Simulation summary

Calculations on Ag2HgSiO4 in I-4 with LDA yield a volume of 12.7 Å3/atom.